formula	space group	system	method	remark	result
Ag2GeSe2Te	Cmc21, orthorhombic	-	r2SCAN	-	heat of formation -0.18 eV per atom
In-Al-Bi compound In3Al2Bi2	C2/m, monoclinic	-	PBEsol	-	ρ 7.604 g/cm³; average nearest-neighbour interatomic distance 2.870 Å; unit cell dimension a 15.42 Å; b 5.158 Å; c 4.487 Å; conventional-cell β 92.58 °
Mn-Al compound Mn5Al3	Im-3m, cubic	-	r2SCAN	-	ρ 5.212 g/cm³; average nearest-neighbour interatomic distance 2.640 Å; unit cell dimension a 6.097 Å; average distance from the Mn site to its 8 nearest neighbors 2.640 Å
Zn2Sc3InO8	R-3m	-	LDA	doubtful: it includes the strain energy of another functional's geometry	heat of formation -3.06 eV per atom
Cu2CoIrS4	Pm	-	r2SCAN	-	volume per atom 17.2 Å3/atom
Sc2SiGeO7	Cm, monoclinic	-2.25% (001) biaxial strain, out-of-plane dimension fixed	AK13	-	calculated direct gap E_g,dir 5.457 eV
Sr2MgAlIn2	Cm	+2.25% uniaxial strain along [010], other dimensions held	MS-PBEl	-	calculated VBM–CBM gap 0.00 eV
Mg3HgS2Se2	R3m, rhombohedral	-	PBEsol	-	volume per atom 25.0 Å3/atom
HfCuGe	P-6m2	on the lattice of HfCuSn	optB88-vdW	-	D(E) averaged from about 0.2 eV below to about 0.2 eV above E_F 0.446 states/eV per atom
scandium aluminum silicide Sc2AlSi2	P4/mbm, tetragonal	-	HSE06	doubtful: it includes the strain energy of another functional's geometry	heat of formation -0.77 eV per atom
Ru-Ni-Ga-Mg compound RuNiGaMg	Pmmm, orthorhombic	-	r2SCAN	-	D(E) averaged from about 0.2 eV below to about 0.2 eV above E_F 0.404 states/eV per atom; ⟨v_F⟩ 4.941 10⁵ m/s; Drude plasma energy ħω_p averaged over directions 4.920 eV; orientationally averaged ρλ figure of merit 12.64 10⁻¹⁶ Ω m²
V-Pd compound VPd7	I4/mmm, tetragonal	+2% [110] uniaxial strain	MEAM (force field)	-	volume per atom 14.7 Å3/atom